Calculated properties

Q: What does transition-state theory on rev-vdW-DF2//r2SCAN+rVV10 give for the reaction Si-H* + AcOH → Si-OAc* + H2 (AcOH = acetic acid) on Si(100)-(2×1), with one H on each dimer atom (1.18 nm² cell, gas at 10 Pa) (remark: this method missed its lab check on sticking probabilities)?
A: The Arrhenius activation energy of the reaction from the adsorbed state (250 °C) is 0.93 eV, the log10 of the rate constant of the reaction from the adsorbed state in s⁻¹ (250 °C) is 2.9, the log10 of the reverse rate constant in s⁻¹ (250 °C) is -4.5 and the log10 of the reaction probability per collision (250 °C) is -10.9.

Q: What does transition-state theory on optB88-vdW//r2SCAN+rVV10 give for the reaction [C4H11O3Si]* + Mo(CO)6 → [C4H11O3Si]Mo(CO)5* + CO at a full inhibitor layer of butyltrihydroxysilane (bound by Si(nBu)(OH)3 + OH* → SiC4H11O3* + H2O; 3.6 per nm²), less one molecule per cell, on amorphous Al2O3 with 7.2 OH per nm² (1.11 nm² cell, gas at 10 Pa) (remark: not checked against measurements; one patch of a glass that a learned potential made; the reference layer relaxed to a lower form; the slab has a lower form; with estimated vibrations)?
A: The Arrhenius activation energy of the reaction from the adsorbed state (250 °C) is 1.35 eV, the log10 of the rate constant of the reaction from the adsorbed state in s⁻¹ (250 °C) is -0.4, the log10 of the reverse rate constant in s⁻¹ (250 °C) is 7.4 and the log10 of the reaction probability per collision (250 °C) is -9.0.